Within B3LYP-D4/C-PCM with 12 explicit outer waters, [La(C₂O₄)(H₂O)₆]+ in water (dodecahedral, singlet, ligand bound by 2 carboxyl O; ligand, in any protonation state: oxalate) is found to have a mean La–O_carboxyl distance of 2.563 Å, an average La–OH₂ bond length of 2.641 Å, a number of solute–outer water hydrogen bonds with the solute as donor of 12 and a number of solute–outer water hydrogen bonds with the solute as acceptor of 5.